Sc2InGaO6 (R3) (+1% biaxial strain in the (11-20) plane) was studied in HSE06+D3(BJ)-ATM, where its theoretical smallest direct gap equals 5.490 eV.